Formula, Symmetry, Method, Result
TaK2CsTe4, I-42m, r2SCAN+rVV10, mean Bader effective charge Q_B of Cs 0.75 e; mean Bader effective charge Q_B of K 0.81 e; mean Bader effective charge Q_B of Ta 1.48 e; mean Bader effective charge Q_B of Te -0.96 e
La8GeTe4S3, R-3m, r2SCAN+rVV10, "plasma frequency 2.61 eV; rms electron group velocity at E_F 4.06 ×10⁵ m/s; ρλ 31.8 ×10⁻¹⁶ Ω m²; ω_p,min 1.91 eV; maximum plasma energy ħω_p 2.90 eV; figure of merit ρλ along the optimal transport axis 26.3 ×10⁻¹⁶ Ω m²"